r²SCAN+rVV10 gives rhombohedral Sb2Te3 (R-3m) a root mean square atomic displacement (Sb, ∥ c, 298 K) of 0.148 Å, a u_rms of Sb perpendicular to c at 298 K of 0.111 Å, a root mean square atomic displacement (Te, ∥ c, 298 K) of 0.119 Å and a u_rms of Te perpendicular to c at 298 K of 0.102 Å.
r²SCAN+rVV10 gives BaSiS3 (C2/c) a Ba a-axis RMS displacement at 298 K of 0.127 Å, an rms vibrational amplitude of Ba in the b direction at 298 K of 0.127 Å, a root mean square atomic displacement (Ba, ∥ c, 298 K) of 0.113 Å, a Si a-axis RMS displacement at 298 K of 0.110 Å, an rms vibrational amplitude of Si in the b direction at 298 K of 0.111 Å and a root mean square atomic displacement (Si, ∥ c, 298 K) of 0.101 Å.
DFT (r2SCAN) gives Hf2CP (#194) a root mean square atomic displacement (Hf, ∥ c, 298 K) of 0.051 Å, a u_rms of Hf perpendicular to c at 298 K of 0.056 Å, a root mean square atomic displacement (C, ∥ c, 298 K) of 0.065 Å, a u_rms of C perpendicular to c at 298 K of 0.063 Å, a root mean square atomic displacement (P, ∥ c, 298 K) of 0.055 Å and a u_rms of P perpendicular to c at 298 K of 0.061 Å.
DFT (r2SCAN) predicts that Ga2Al2GeO8 (#12) has a Ge a-axis RMS displacement at 298 K of 0.064 Å, an rms vibrational amplitude of Ge in the b direction at 298 K of 0.051 Å, a root mean square atomic displacement (Ge, ∥ c, 298 K) of 0.055 Å, an O a-axis RMS displacement at 298 K of 0.069 Å, an rms vibrational amplitude of O in the b direction at 298 K of 0.062 Å and a root mean square atomic displacement (O, ∥ c, 298 K) of 0.069 Å.
r²SCAN+rVV10 gives ordered Cs0.5Rb1.5Se (#26) a Se a-axis RMS displacement at 298 K of 0.161 Å, an rms vibrational amplitude of Se in the b direction at 298 K of 0.160 Å and a root mean square atomic displacement (Se, ∥ c, 298 K) of 0.177 Å.
DFT (r2SCAN) predicts that Gd3SbO7 (Cmcm) has an O a-axis RMS displacement at 298 K of 0.094 Å, an rms vibrational amplitude of O in the b direction at 298 K of 0.084 Å and a root mean square atomic displacement (O, ∥ c, 298 K) of 0.076 Å.
r²SCAN+U predicts that MgCoSnO4 (#74) has a Mg a-axis RMS displacement at 298 K of 0.073 Å, an rms vibrational amplitude of Mg in the b direction at 298 K of 0.074 Å, a root mean square atomic displacement (Mg, ∥ c, 298 K) of 0.072 Å, a Co a-axis RMS displacement at 298 K of 0.073 Å, an rms vibrational amplitude of Co in the b direction at 298 K of 0.071 Å and a root mean square atomic displacement (Co, ∥ c, 298 K) of 0.070 Å.
r²SCAN+U gives AgCoF3 (#167) a root mean square atomic displacement (Ag, ∥ c, 298 K) of 0.161 Å, a u_rms of Ag perpendicular to c at 298 K of 0.124 Å, a root mean square atomic displacement (Co, ∥ c, 298 K) of 0.096 Å, a u_rms of Co perpendicular to c at 298 K of 0.085 Å, a root mean square atomic displacement (F, ∥ c, 298 K) of 0.164 Å and a u_rms of F perpendicular to c at 298 K of 0.133 Å.